Calculated properties

[hybrid DFT (HSE06)] F4O3Pu4S [I-42m, No. 121] (remark: doubtful: it includes the strain energy of another functional's geometry): mixing enthalpy with respect to P4/nmm PuOF and P4/nmm PuSF = 61.54 meV atom⁻¹